Relaxed structures from a DFT study of these cases:
- an As vacancy with added H near the interface of Al2O3 on As-terminated In0.5Ga0.5As(001)
- an As vacancy near the interface of Al2O3 on As-terminated In0.5Ga0.5As(001)

They can include metastable forms and reference structures, such as a clean host or a free molecule. Learned potentials proposed many of the starting structures, and made any amorphous part.

A periodic cell (Al58As55Ga24H5In24O81), relaxed in r2SCAN:
247
Lattice="11.849 0 0 0 11.7451 0 -0.5169 -0.4714 31.2563" pbc="T T T"
As 0.914 0.771 0.241
As 7.927 2.133 0.19
As 4.148 4.76 0.212
As 8.112 7.78 0.266
As 10.678 4.91 0.411
H 5.254 5.791 0.372
As 0.702 6.571 0.504
As 3.459 9.393 0.649
As 9.597 9.749 0.638
In 11.815 2.813 1.564
In 5.79 8.771 1.568
Ga 2.65 11.519 1.612
Ga 8.518 0.068 1.732
In 5.731 2.993 1.672
Ga 2.64 5.775 1.915
Ga 9.014 5.996 1.871
In 11.699 8.674 1.89
As 4.11 1.364 3.021
As 10.078 1.451 3.11
As 7.393 4.467 3.119
As 4.19 7.25 3.209
As 7.254 10.236 3.214
As 1.424 4.175 3.308
As 1.397 10.194 3.324
As 10.144 7.347 3.525
Ga 8.691 2.889 4.593
In 11.581 -0.059 4.677
In 5.656 -0.021 4.654
Ga 2.852 2.785 4.687
In 5.725 5.77 4.707
Ga 2.808 8.701 4.701
In 11.725 5.703 4.791
Ga 8.655 8.814 4.775
As 1.415 1.367 6.143
As 7.321 1.422 6.103
As 4.17 4.264 6.186
As 10.024 4.292 6.18
As 1.453 7.246 6.195
As 7.291 7.289 6.178
As 4.125 10.22 6.172
As 10.036 10.245 6.22
Ga 2.75 -0.08 7.644
Ga 8.664 -0.03 7.625
In 11.675 2.846 7.629
Ga 2.8 5.766 7.627
Ga 8.674 5.816 7.625
In 11.662 8.723 7.639
In 5.764 2.834 7.672
In 5.721 8.76 7.664
As 4.133 1.377 9.132
As 10.053 1.393 9.093
As 1.409 4.343 9.104
As 7.322 4.362 9.125
As 4.136 7.24 9.099
As 10.034 7.275 9.117
As 1.396 10.206 9.123
As 7.329 10.238 9.119
Ga 8.707 2.877 10.538
Ga 2.775 8.71 10.546
In 5.729 -0.085 10.624
In 11.627 -0.075 10.587
Ga 2.783 2.892 10.573
In 5.702 5.801 10.622
In 11.628 5.788 10.576
Ga 8.674 8.761 10.603
As 1.392 1.433 12.01
As 7.321 1.469 12.03
As 10.066 4.273 12.048
As 1.369 7.296 12.015
As 4.178 10.096 12.046
As 4.11 4.338 12.124
As 7.279 7.299 12.075
As 10.034 10.241 12.1
Ga 2.823 -0.068 13.331
Ga 8.654 5.759 13.424
Ga 8.633 0.014 13.521
Ga 2.693 5.862 13.52
In -0.183 8.754 13.536
In -0.14 2.885 13.579
In 5.759 2.879 13.602
In 5.739 8.714 13.71
As 4.127 1.276 14.881
As 10.009 7.19 14.856
As 1.484 10.335 14.903
As 7.338 4.419 15.047
As 10.062 1.46 15.076
As 1.401 4.398 15.061
As 4.034 7.199 15.1
As 7.388 10.303 15.054
Ga 2.726 2.697 16.317
In 11.405 11.352 16.331
Ga 8.765 8.638 16.418
Ga 2.746 8.861 16.438
Ga 8.709 3 16.529
In 11.493 5.782 16.465
In 5.587 -0.149 16.561
In 5.657 5.718 16.67
H 1.659 1.822 17.091
As 6.647 7.994 17.452
As 0.701 7.947 17.56
As 4.543 3.497 17.735
H 8.479 0.343 17.769
As 7.38 1.389 17.843
As 10.659 9.479 17.992
As 10.022 4.473 18.216
As 4.045 10.111 18.214
H 1.062 7.706 19.01
O -0.002 1.893 19.512
Al 3.067 4.061 19.456
O 1.43 4.726 19.695
Al -0.038 3.602 19.75
O 6.878 5.863 19.809
Al 6.937 7.818 19.827
Al 2.747 11.323 19.838
Al 8.637 5.663 19.871
O 9.61 11.368 19.861
O 6.931 9.577 20.169
Al 10.658 0.922 20.304
Al 7.554 1.689 20.288
O 8.79 7.417 20.351
O 4.296 0.355 20.455
O 3.838 5.353 20.489
Al 5.57 10.737 20.544
O 9.273 2.117 20.584
Al 8.286 10.623 20.619
O 6.152 2.745 20.714
O 2.946 2.796 20.731
Al 4.523 2.039 20.801
O 1.456 10.987 20.849
O 7.007 0.117 20.931
Al 5.5 5.773 20.879
Al 2.117 5.946 20.994
O 5.497 7.526 21.115
O 2.581 7.633 21.402
O 11.267 3.761 21.503
O 8.822 4.848 21.486
O 0.359 6.413 21.584
Al 9.777 8.148 21.64
O 11.402 8.886 21.813
Al 9.457 3.231 21.938
O 11.279 0.506 21.987
Al 4.146 8.297 22.005
O 8.974 9.721 21.983
O 4.684 10.04 21.993
Al 0.449 10.522 22.216
O 6.308 5.082 22.368
Al 0.995 7.93 22.383
Al 6.253 3.28 22.491
Al 0.267 4.94 22.548
O 2.074 4.873 22.46
O 7.85 2.443 22.597
O 4.516 2.628 22.566
Al 2.798 3.278 22.583
Al 8.007 5.721 22.816
O 9.138 7.116 23.004
Al -0.22 1.776 23.15
O 1.705 9.497 23.093
O 1.341 2.546 23.216
Al 9.569 10.345 23.498
O 10.201 2.79 23.557
Al 4.755 10.971 23.583
O 4.047 7.721 23.707
O 5.918 0.706 23.796
O 11.228 10.577 23.884
O 8.453 -0.151 24.024
Al 7.532 1.383 23.995
O 3.54 0.527 24.105
O 1.169 7.301 24.067
O -0.384 5.086 24.228
O 6.21 3.175 24.335
O 8.437 4.732 24.269
Al 4.654 1.966 24.422
O 6.032 9.927 24.38
O 6.997 6.725 24.459
Al 2.446 8.624 24.539
O 3.245 3.294 24.593
Al 8.671 7.479 24.72
O 8.824 9.225 24.693
O 0.161 1.28 24.809
Al 10.045 4.111 24.789
Al 5.243 7.102 24.834
O 3.683 9.971 24.832
Al 6.719 4.776 25.043
Al 7.558 10.389 25.036
Al 1.597 2.392 25.115
Al -0.137 -0.321 25.338
O 5.023 5.405 25.281
Al 0.792 6.049 25.275
Al 2.972 -0.282 25.655
O 7.915 1.607 25.775
Al 3.543 4.572 25.809
O 2.441 5.883 25.925
O 9.532 6.847 26.035
Al 5.181 9.797 26.005
O 1.328 10.732 25.956
O 4.937 2.003 26.248
O 0.965 3.643 26.178
O 2.458 1.312 26.265
O 5.224 8.047 26.329
O 2.185 8.424 26.308
O 9.894 3.376 26.384
O 10.371 0.073 26.461
Al 9.504 1.627 26.614
Al 6.57 2.404 26.648
O 6.962 10.215 26.65
O 6.889 4.162 26.688
O 0.274 6.673 26.867
O 4.341 11.103 26.879
Al 10.587 7.505 27.246
O 11.108 9.222 27.238
Al 1.107 9.539 27.343
Al 3.488 2.018 27.522
O 3.436 3.833 27.463
Al 2.109 6.961 27.451
Al 1.095 3.634 27.926
Al 10.599 10.802 27.959
Al 5.17 7.598 28.07
Al 9.679 3.711 28.238
O 6.875 2.029 28.327
Al 6.755 4.856 28.305
O 3.797 6.511 28.252
Al 7.626 10.008 28.288
O 9.352 1.942 28.366
O 6.574 6.586 28.432
O 8.378 8.472 28.399
O 0.425 11.082 28.406
O 1.811 2.101 28.599
O 11.333 4.087 28.639
O 8.999 11.131 28.636
Al 4.714 11.223 28.644
O 8.462 4.91 28.745
O 1.648 5.272 28.695
O 1.749 8.427 28.656
O 4.676 9.151 28.782
O 4.432 1.334 28.893
O 10.343 6.754 28.855
Al 3.581 4.879 28.971
O 6.507 11.185 29.042
Al 8.437 6.858 29.1
Al 7.96 0.826 29.156
O 5.409 4.097 29.157
O 2.944 11.033 29.192
Al 1.514 0.446 29.342
Al -0.108 5.691 29.37
Al 5.675 2.359 29.626
Al 3.026 9.269 29.583
H 9.505 9.476 30.463

A periodic cell (Al58As55Ga24H5In24O81, charge +4), relaxed in r2SCAN:
247
Lattice="11.849 0 0 0 11.7451 0 -0.5169 -0.4714 31.2563" pbc="T T T"
As 0.873 0.714 0.242
As 8.013 2.081 0.22
As 4.19 4.766 0.252
As 8.125 7.825 0.255
H 5.306 5.792 0.384
As 10.715 4.972 0.479
As 0.758 6.625 0.591
As 9.63 9.773 0.625
As 3.447 9.376 0.668
In -0.011 2.815 1.542
In 5.797 8.804 1.559
Ga 2.648 11.515 1.611
In 5.768 2.982 1.702
Ga 8.565 0.063 1.768
Ga 9.025 6.045 1.889
In 11.713 8.727 1.921
Ga 2.687 5.795 1.958
As 4.114 1.37 3.005
As 10.118 1.471 3.111
As 7.426 4.486 3.108
As 4.232 7.279 3.216
As 7.271 10.247 3.208
As 1.447 4.175 3.293
As 1.426 10.221 3.349
As 10.152 7.393 3.536
In 5.673 0.001 4.624
Ga 8.727 2.916 4.571
In 11.613 -0.021 4.675
Ga 2.877 2.805 4.669
In 11.747 5.723 4.745
In 5.76 5.791 4.69
Ga 2.842 8.723 4.692
Ga 8.666 8.854 4.773
As 1.44 1.404 6.134
As 7.34 1.453 6.064
As 4.187 4.3 6.159
As 10.048 4.331 6.154
As 1.47 7.267 6.158
As 7.308 7.321 6.164
As 4.154 10.252 6.155
As 10.052 10.291 6.204
Ga 2.779 -0.045 7.596
Ga 8.681 0.023 7.581
In 5.793 2.874 7.609
In 11.699 2.893 7.585
Ga 2.819 5.804 7.578
Ga 8.701 5.859 7.575
In 5.746 8.8 7.633
In 11.685 8.756 7.57
As 4.154 1.431 9.076
As 10.063 1.453 9.057
As 1.427 4.393 9.07
As 7.345 4.401 9.071
As 4.143 7.287 9.063
As 10.057 7.325 9.066
As 1.417 10.241 9.061
As 7.357 10.291 9.087
In 5.746 -0.018 10.542
In 11.65 -0.035 10.485
Ga 2.808 2.937 10.489
Ga 8.729 2.948 10.478
In 5.728 5.845 10.532
In 11.639 5.841 10.503
Ga 2.78 8.763 10.474
Ga 8.718 8.818 10.526
As 1.394 1.49 11.927
As 7.347 1.526 11.975
As 10.076 4.351 12.011
As 7.32 7.343 11.981
As 1.355 7.364 11.965
As 4.175 10.181 11.965
As 10.102 10.284 12.045
As 4.135 4.381 12.056
Ga 2.78 -0.021 13.222
Ga 8.724 0.088 13.387
Ga 8.68 5.85 13.358
Ga 2.7 5.905 13.371
In -0.151 2.908 13.47
In 5.816 2.968 13.516
In -0.154 8.811 13.53
In 5.767 8.779 13.518
As 4.136 1.3 14.781
As 4.014 7.314 14.911
As 9.986 7.268 14.875
As 1.543 10.415 14.916
As 7.429 10.369 14.859
As 10.073 1.529 15.026
As 1.327 4.499 14.977
As 7.349 4.551 15.013
Ga 3.089 3.136 15.895
In 11.368 11.368 16.235
Ga 8.769 8.871 16.303
In 5.696 -0.11 16.352
Ga 8.693 3.071 16.439
In 5.569 5.909 16.449
Ga 2.873 8.928 16.387
In 11.508 5.922 16.503
As 4.614 3.7 17.627
As 0.776 8.07 17.572
As 6.639 8.06 17.567
H 8.434 0.435 17.672
As 7.331 1.477 17.704
As 10.67 9.565 17.976
As 4.807 9.707 17.974
As 10.003 4.534 18.205
H 1.069 7.799 19.032
Al 3.013 3.964 19.314
O 9.487 -0.251 19.723
O 0.009 1.952 19.797
Al -0.196 3.771 19.826
O 1.409 4.613 19.756
O 6.874 5.809 19.803
Al 6.951 7.721 19.943
Al 8.634 5.598 19.97
Al 7.431 1.669 20.125
O 2.823 2.325 20.147
O 7 9.453 20.318
Al 10.352 1.07 20.352
O 8.808 7.367 20.373
O 4.338 0.188 20.49
O 9.069 2.318 20.476
Al 5.607 10.582 20.535
H 3.445 -0.205 20.586
O 3.803 5.046 20.567
Al 8.305 10.61 20.576
O 6.019 2.634 20.716
O 6.976 0.073 20.799
Al 1.383 1.401 20.796
Al 4.412 1.921 20.797
Al 5.459 5.65 20.857
O 1.399 -0.281 21.14
Al 2.119 5.755 21.068
O 5.442 7.409 21.087
O 2.629 7.433 21.398
O 11.131 3.845 21.568
O 8.724 4.852 21.596
O 0.355 6.366 21.565
Al 9.848 8.126 21.638
O -0.317 8.854 21.802
O 9.146 9.77 21.888
O 10.728 0.847 22.05
Al 9.333 3.221 22.034
Al 4.135 8.206 22.026
O 4.709 9.934 22.001
Al 0.661 10.373 22.284
O 1.326 2.203 22.41
O 6.221 5.01 22.364
Al 1.08 7.828 22.356
O 4.257 2.632 22.46
Al 6.143 3.217 22.475
O 1.919 4.749 22.59
Al 0.104 5.022 22.637
O 7.786 2.447 22.662
Al 7.892 5.77 22.907
Al 2.659 3.23 22.951
O 9.229 7.072 22.984
O 1.932 9.37 22.989
Al -0.301 1.894 23.153
Al 9.703 10.482 23.38
Al 4.783 10.876 23.594
O 5.892 0.678 23.7
O 10.183 2.924 23.69
O 4.058 7.632 23.723
O 11.402 10.729 23.735
O 8.497 -0.143 23.988
Al 7.516 1.326 23.998
O 1.162 7.311 24.062
O 3.548 0.444 24.202
O 5.996 3.113 24.284
O 11.426 5.131 24.343
O 7.03 6.875 24.273
O 8.286 4.719 24.351
O 6.13 9.919 24.362
Al 4.667 1.814 24.517
Al 2.541 8.541 24.562
O 9.029 9.269 24.575
O 0.451 1.36 24.665
O 2.995 3.166 24.724
Al 8.761 7.529 24.664
Al 5.318 7.073 24.811
Al 9.942 4.245 24.933
O 3.779 9.881 24.859
Al 7.692 10.325 24.983
Al 6.623 4.578 25.096
Al 0.011 -0.243 25.261
O 5.005 5.372 25.267
Al 0.697 6.19 25.344
Al 1.608 2.266 25.635
O 7.889 1.59 25.772
Al 3.077 11.335 25.763
Al 3.518 4.569 25.904
O 1.387 10.651 25.871
O 2.303 5.76 25.959
O 9.579 6.814 25.971
Al 5.333 9.727 26.013
O 4.941 1.92 26.299
O 5.305 7.98 26.326
O 2.219 8.334 26.308
O 10.514 0.192 26.357
O 2.531 1.117 26.534
O 0.811 3.445 26.517
O 9.82 3.429 26.479
Al 9.499 1.661 26.63
O 7.12 10.095 26.598
O 6.809 4.048 26.74
Al 6.566 2.279 26.776
O 0.215 6.75 26.939
O 4.488 11.001 26.907
O 11.117 9.251 27.2
Al 10.446 7.562 27.339
Al 1.116 9.469 27.316
O 3.485 3.772 27.503
Al 2.053 6.89 27.531
Al 3.544 1.964 27.731
Al 10.705 10.863 27.88
Al 5.163 7.533 28.076
Al 1.053 3.567 28.221
O 3.796 6.428 28.213
O 8.585 8.328 28.231
Al 7.786 9.884 28.235
O 0.528 11.09 28.331
O 6.935 1.913 28.407
O 9.4 1.871 28.39
Al 9.679 3.655 28.361
Al 6.744 4.809 28.351
O 6.581 6.548 28.453
O 9.097 11.072 28.545
O 1.756 8.397 28.658
Al 4.81 11.092 28.697
O 1.925 2.086 28.797
O 8.441 4.851 28.795
O 1.634 5.243 28.778
O 4.688 9.071 28.807
O 11.305 4.022 28.861
O 10.337 6.681 28.914
O 4.549 1.224 28.989
Al 3.602 4.833 29.036
O 6.63 11.015 29.024
Al 8.024 0.698 29.205
O 5.436 4.004 29.202
Al 8.461 6.785 29.159
O 3.008 10.979 29.197
Al 1.577 0.37 29.413
Al -0.154 5.667 29.521
Al 3.031 9.221 29.605
Al 5.762 2.287 29.74
H 9.555 9.516 30.456

A periodic cell (Al58As55Ga24H5In24O81, charge +4), relaxed in r2SCAN:
247
Lattice="11.849 0 0 0 11.7451 0 -0.5169 -0.4714 31.2563" pbc="T T T"
As 7.983 2.129 0.203
As 4.174 4.778 0.244
As 0.848 0.723 0.263
As 8.11 7.843 0.266
H 5.291 5.805 0.352
As 10.744 5.015 0.478
As 0.785 6.676 0.595
As 9.623 9.793 0.622
As 3.435 9.388 0.672
In -0.008 2.842 1.541
In 5.789 8.825 1.561
Ga 2.641 11.53 1.616
In 5.762 2.999 1.695
Ga 8.556 0.095 1.751
Ga 9.024 6.066 1.882
In 11.706 8.754 1.932
Ga 2.692 5.817 1.963
As 4.115 1.385 3.001
As 10.113 1.497 3.099
As 7.427 4.503 3.099
As 4.239 7.295 3.218
As 7.275 10.269 3.199
As 1.453 4.194 3.292
As 1.427 10.239 3.356
As 10.152 7.404 3.535
In 5.679 0.018 4.62
Ga 8.726 2.932 4.566
In 11.609 0.002 4.667
Ga 2.881 2.818 4.666
In 11.752 5.738 4.745
In 5.769 5.807 4.688
Ga 2.846 8.736 4.693
Ga 8.667 8.869 4.767
As 1.446 1.414 6.127
As 7.349 1.463 6.061
As 10.054 4.339 6.148
As 4.164 10.261 6.149
As 4.198 4.31 6.151
As 1.48 7.276 6.156
As 7.317 7.333 6.161
As 10.06 10.302 6.195
Ga 2.787 -0.039 7.587
Ga 8.692 0.029 7.577
In 5.803 2.885 7.605
In 11.706 2.9 7.58
Ga 2.831 5.811 7.573
Ga 8.711 5.866 7.569
In 5.755 8.809 7.63
In 11.694 8.767 7.565
As 4.168 1.432 9.063
As 10.08 1.453 9.053
As 1.443 4.394 9.06
As 7.36 4.407 9.066
As 4.159 7.29 9.06
As 10.072 7.328 9.055
As 1.431 10.246 9.055
As 7.372 10.291 9.081
In 5.763 -0.014 10.53
In 11.669 -0.034 10.486
Ga 2.823 2.933 10.476
Ga 8.744 2.947 10.47
In 5.745 5.848 10.531
In 11.653 5.841 10.489
Ga 2.797 8.767 10.47
Ga 8.733 8.814 10.519
As 1.419 1.489 11.925
As 1.375 7.354 11.95
As 7.366 1.523 11.965
As 10.101 4.343 11.999
As 4.158 4.364 12.04
As 7.345 7.336 11.982
As 4.199 10.185 11.956
As 10.118 10.276 12.036
Ga 2.816 -0.013 13.222
Ga 2.724 5.888 13.345
Ga 8.742 0.081 13.376
Ga 8.702 5.828 13.354
In -0.13 2.903 13.467
In 5.833 2.955 13.513
In -0.138 8.796 13.513
In 5.794 8.785 13.508
As 4.173 1.293 14.805
As 10.007 7.248 14.867
As 4.045 7.29 14.863
As 1.568 10.396 14.877
As 7.447 10.382 14.861
As 10.093 1.514 15.02
As 1.357 4.485 14.969
As 7.379 4.521 15.015
Ga 3.128 3.141 15.901
In 11.399 11.341 16.197
Ga 2.931 8.922 16.325
Ga 8.784 8.861 16.278
In 5.725 -0.119 16.401
In 5.603 5.912 16.418
Ga 8.699 3.022 16.451
In 11.534 5.901 16.494
As 0.826 8.052 17.52
As 6.644 8.067 17.539
As 4.656 3.734 17.624
H 8.513 0.392 17.735
As 7.406 1.429 17.805
As 10.714 9.534 17.935
As 4.77 9.675 17.929
As 10.026 4.501 18.214
H 1.119 7.79 18.985
Al 3.054 4.03 19.305
O 0.108 1.899 19.787
Al -0.152 3.738 19.821
O 1.425 4.636 19.755
O 6.87 5.837 19.784
O 9.587 11.339 19.822
Al 8.628 5.623 19.916
Al 6.913 7.77 19.924
O 2.911 2.398 20.108
Al 10.505 0.916 20.346
Al 7.512 1.651 20.254
O 6.93 9.514 20.294
O 4.428 0.237 20.434
O 8.776 7.387 20.37
O 9.239 2.138 20.621
O 3.803 5.13 20.564
Al 8.297 10.576 20.644
Al 5.585 10.713 20.633
Al 1.554 1.411 20.718
Al 4.506 1.889 20.73
O 6.105 2.682 20.715
Al 5.476 5.668 20.849
H 2.457 10.989 20.934
O 7.085 0.087 20.97
O 1.571 11.378 21.037
Al 2.115 5.82 21.059
O 5.451 7.424 21.11
O 2.591 7.519 21.409
O 8.77 4.824 21.528
O 11.196 3.793 21.58
O 0.337 6.402 21.561
Al 9.771 8.111 21.663
O 11.423 8.898 21.772
O 11.247 0.482 21.946
Al 9.365 3.219 22.044
Al 4.142 8.221 22.031
O 9.026 9.705 22.004
O 4.667 9.952 22.042
O 6.257 5.016 22.343
Al 1.012 7.921 22.328
Al 0.392 10.502 22.31
O 1.444 2.152 22.353
O 4.307 2.661 22.426
Al 6.147 3.217 22.479
O 1.932 4.765 22.559
Al 0.134 5.033 22.615
O 7.802 2.435 22.664
Al 2.715 3.257 22.901
Al 7.922 5.687 22.859
O 9.104 7.07 23.018
O 1.736 9.504 23
Al -0.178 1.809 23.066
Al 9.549 10.303 23.55
O 10.245 2.757 23.62
Al 4.723 10.906 23.616
O 5.869 0.693 23.727
O 3.987 7.661 23.723
O 11.22 10.623 23.879
Al 7.5 1.307 24.006
O 1.087 7.352 24.031
O 8.43 -0.205 24.074
O 3.523 0.481 24.217
O 6.008 3.157 24.289
O 8.362 4.648 24.275
O 11.41 5.096 24.305
O 6.935 6.646 24.441
O 6.027 9.92 24.413
Al 4.657 1.852 24.517
O 0.478 1.278 24.608
Al 2.421 8.613 24.552
O 2.957 3.168 24.689
Al 8.636 7.413 24.749
O 8.826 9.161 24.706
Al 9.979 4.126 24.881
Al 5.175 7.033 24.851
O 3.68 9.907 24.86
Al 6.614 4.7 25.051
Al 7.559 10.313 25.084
Al -0.064 -0.26 25.306
O 4.893 5.335 25.262
Al 0.641 6.22 25.322
Al 1.581 2.252 25.589
Al 3.014 -0.38 25.767
O 7.849 1.6 25.774
Al 3.429 4.554 25.898
O 2.232 5.766 25.944
O 1.333 10.665 25.903
O 9.523 6.769 26.033
Al 5.206 9.714 26.048
O 4.893 1.98 26.298
O 5.196 7.967 26.337
O 2.137 8.34 26.296
O 10.474 0.209 26.403
O 2.485 1.138 26.537
O 0.76 3.421 26.467
O 9.801 3.391 26.453
Al 9.438 1.646 26.657
Al 6.527 2.36 26.736
O 6.805 4.125 26.696
O 6.978 10.076 26.68
O 0.158 6.761 26.922
O 4.404 11.024 26.919
O 11.059 9.259 27.214
Al 1.059 9.48 27.332
Al 10.406 7.561 27.359
O 3.385 3.782 27.507
Al 1.987 6.895 27.527
Al 3.487 1.981 27.737
Al 10.642 10.861 27.918
Al 5.101 7.539 28.094
Al 1.007 3.575 28.178
O 3.731 6.44 28.217
Al 9.628 3.67 28.339
Al 6.704 4.844 28.325
O 8.536 8.352 28.267
Al 7.704 9.892 28.292
O 6.874 1.947 28.369
O 9.334 1.893 28.407
O 0.467 11.088 28.362
O 6.533 6.578 28.462
O 9.019 11.094 28.545
O 1.713 8.409 28.658
Al 4.751 11.126 28.709
O 1.858 2.093 28.792
O 11.257 4.024 28.823
O 8.398 4.868 28.791
O 1.571 5.251 28.768
O 4.639 9.091 28.801
O 10.301 6.693 28.937
O 4.494 1.251 28.994
Al 3.538 4.847 29.033
O 6.563 11.053 29.069
Al 7.951 0.732 29.198
O 5.383 4.032 29.154
Al 8.425 6.801 29.177
O 2.956 10.996 29.212
Al 1.522 0.384 29.424
Al -0.216 5.644 29.553
Al 2.984 9.236 29.609
Al 5.716 2.325 29.715
H 9.562 9.511 30.452

A periodic cell (Al58As55Ga24H5In24O81, charge +4), relaxed in r2SCAN:
247
Lattice="11.849 0 0 0 11.7451 0 -0.5169 -0.4714 31.2563" pbc="T T T"
As 0.842 0.703 0.248
As 8.018 2.117 0.224
As 4.174 4.758 0.257
As 8.113 7.832 0.27
H 5.285 5.787 0.408
As 10.67 4.937 0.48
As 0.714 6.59 0.604
As 9.619 9.779 0.631
As 3.418 9.361 0.674
In 11.81 2.799 1.552
In 5.773 8.801 1.56
Ga 2.62 11.501 1.615
In 5.756 2.964 1.694
Ga 8.549 0.068 1.762
Ga 9.002 6.025 1.896
In 11.695 8.707 1.922
Ga 2.66 5.774 1.957
As 4.098 1.353 2.996
As 10.098 1.456 3.12
As 7.402 4.469 3.112
As 4.21 7.261 3.209
As 7.259 10.239 3.2
As 1.429 4.153 3.294
As 1.404 10.201 3.35
As 10.133 7.376 3.535
In 5.656 -0.018 4.615
Ga 8.705 2.898 4.57
In 11.59 -0.045 4.675
Ga 2.862 2.78 4.662
In 11.729 5.703 4.74
In 5.735 5.772 4.685
Ga 2.825 8.701 4.686
Ga 8.646 8.834 4.767
As 1.429 1.373 6.124
As 7.327 1.424 6.057
As 10.035 4.306 6.147
As 4.144 10.224 6.143
As 4.173 4.271 6.151
As 1.459 7.24 6.15
As 7.293 7.295 6.155
As 10.036 10.261 6.2
Ga 2.768 -0.079 7.582
Ga 8.667 -0.008 7.572
In 5.78 2.844 7.598
In 11.688 2.862 7.571
Ga 2.807 5.772 7.567
Ga 8.689 5.83 7.562
In 11.673 8.725 7.56
In 5.733 8.771 7.622
As 10.058 1.416 9.041
As 4.137 7.251 9.049
As 1.411 10.205 9.047
As 4.149 1.389 9.058
As 1.423 4.354 9.055
As 7.339 4.365 9.055
As 10.051 7.288 9.052
As 7.35 10.252 9.075
In 5.74 -0.058 10.526
In 11.645 -0.073 10.467
Ga 2.803 2.89 10.467
Ga 8.723 2.908 10.458
In 5.723 5.805 10.513
In 11.634 5.801 10.483
Ga 2.775 8.725 10.458
Ga 8.713 8.777 10.511
As 1.392 1.448 11.909
As 1.357 7.315 11.942
As 4.173 10.139 11.948
As 7.35 1.479 11.955
As 4.141 4.322 12.026
As 10.08 4.301 11.988
As 7.322 7.291 11.963
As 10.101 10.24 12.023
Ga 2.777 -0.063 13.203
Ga 2.709 5.843 13.33
Ga 8.69 5.797 13.334
Ga 8.725 0.039 13.368
In -0.156 2.857 13.454
In 5.819 2.915 13.496
In 5.768 8.729 13.491
In -0.154 8.764 13.501
As 4.144 1.246 14.769
As 9.99 7.219 14.843
As 7.431 10.318 14.83
As 1.321 4.46 14.949
As 4.023 7.235 14.863
As 1.55 10.354 14.88
As 10.081 1.468 15.015
As 7.389 4.463 14.995
Ga 3.074 3.087 15.844
In 11.376 11.298 16.206
In 5.685 -0.202 16.341
Ga 8.77 8.817 16.271
Ga 2.916 8.876 16.328
In 5.645 5.882 16.375
Ga 8.719 2.99 16.462
In 11.51 5.891 16.485
As 0.801 8.03 17.529
As 6.644 8.019 17.546
As 4.64 3.65 17.567
H 8.438 0.345 17.7
As 7.33 1.386 17.706
As 10.674 9.501 17.943
As 4.762 9.617 17.919
As 10.051 4.508 18.213
H 1.087 7.75 18.99
H 3.076 1.679 19.112
Al 3.107 4.171 19.208
O 0.057 1.958 19.768
Al -0.129 3.774 19.85
O 1.494 4.605 19.782
O 6.905 5.808 19.806
O 9.611 11.413 19.794
O 2.866 2.176 19.932
Al 6.966 7.756 19.938
Al 8.66 5.56 19.971
Al 7.459 1.672 20.12
O 4.526 0.264 20.297
Al 10.38 1.084 20.319
O 6.986 9.52 20.259
O 9.081 2.34 20.36
O 8.803 7.347 20.395
O 3.858 5.086 20.566
Al 8.345 10.61 20.608
Al 5.637 10.718 20.61
O 6.114 2.699 20.732
Al 1.359 1.29 20.784
Al 4.559 1.859 20.793
O 7.118 0.112 20.927
Al 5.523 5.672 20.883
O 0.932 -0.308 21.115
Al 2.167 5.76 21.123
O 5.49 7.432 21.114
O 2.668 7.451 21.43
O 11.262 3.817 21.611
O 8.84 4.753 21.568
O 0.417 6.351 21.574
Al 9.783 8.088 21.692
O 11.456 8.769 21.892
Al 9.451 3.04 22.039
Al 4.181 8.254 22.034
O 9.087 9.723 21.958
O 4.743 9.986 22.038
O 10.528 1.238 22.069
O 1.442 2.162 22.33
Al 0.511 10.31 22.321
O 4.271 2.673 22.37
O 6.305 5.021 22.368
Al 1.098 7.828 22.362
Al 6.214 3.218 22.496
O 1.962 4.741 22.63
O 7.855 2.43 22.712
Al 0.141 5.043 22.684
Al 7.996 5.632 22.856
Al 2.712 3.22 22.964
O 9.12 7.047 23.027
O 1.867 9.417 22.985
Al -0.228 2.039 23.131
Al 9.605 10.361 23.49
Al 4.777 10.929 23.619
O 5.913 0.73 23.734
O 4.049 7.697 23.736
O 11.281 10.793 23.721
O 10.283 3.035 23.779
Al 7.564 1.301 24.03
O 8.472 -0.207 24.099
O 1.189 7.342 24.07
O 3.572 0.513 24.231
O 5.976 3.204 24.287
O 8.325 4.726 24.363
O -0.403 5.231 24.373
O 6.083 9.947 24.421
O 6.946 6.734 24.499
O 0.514 1.394 24.605
Al 4.711 1.862 24.577
Al 2.515 8.604 24.56
O 2.998 3.18 24.737
Al 8.66 7.417 24.749
O 8.929 9.169 24.662
Al 5.219 7.085 24.887
O 3.733 9.941 24.865
Al 9.972 4.331 24.995
Al 6.609 4.745 25.072
Al 7.635 10.284 25.078
Al -0.019 -0.17 25.225
O 4.907 5.388 25.288
Al 0.696 6.272 25.378
Al 1.613 2.29 25.647
Al 3.048 -0.359 25.771
O 7.907 1.657 25.785
O 1.344 10.706 25.844
Al 3.465 4.586 25.931
O 2.276 5.802 26.01
O 9.581 6.758 26.02
Al 5.261 9.755 26.056
O 4.955 1.982 26.342
O 2.187 8.385 26.305
O 10.529 0.277 26.359
O 5.203 8.018 26.374
O 0.803 3.46 26.527
O 9.82 3.505 26.538
O 2.527 1.155 26.563
Al 9.51 1.741 26.649
O 6.802 4.16 26.718
O 7.046 10.071 26.674
Al 6.587 2.392 26.764
O 4.441 11.044 26.936
O 0.202 6.817 26.974
O 11.087 9.3 27.19
Al 1.087 9.516 27.308
Al 10.418 7.603 27.371
O 3.444 3.803 27.536
Al 2.043 6.944 27.559
Al 3.539 1.998 27.766
Al 10.697 10.92 27.869
Al 5.139 7.585 28.127
Al 1.054 3.6 28.234
O 8.605 8.36 28.247
Al 6.734 4.881 28.343
O 3.776 6.48 28.265
Al 7.775 9.911 28.285
O 0.524 11.126 28.327
O 9.405 1.914 28.417
O 6.941 1.992 28.398
Al 9.673 3.706 28.411
O 6.573 6.618 28.47
O 9.083 11.117 28.528
O 1.745 8.46 28.659
Al 4.803 11.144 28.727
O 1.912 2.115 28.825
O 8.423 4.903 28.819
O 1.624 5.289 28.792
O 4.679 9.133 28.845
O 11.311 4.06 28.885
O 10.337 6.715 28.946
O 4.557 1.271 29.015
Al 3.595 4.873 29.059
O 6.627 11.072 29.053
Al 8.019 0.755 29.196
O 5.429 4.066 29.196
Al 8.464 6.818 29.189
O 3.003 11.035 29.242
Al 1.557 0.403 29.432
Al -0.136 5.709 29.518
Al 3.011 9.275 29.625
Al 5.772 2.351 29.738
H 9.548 9.516 30.46
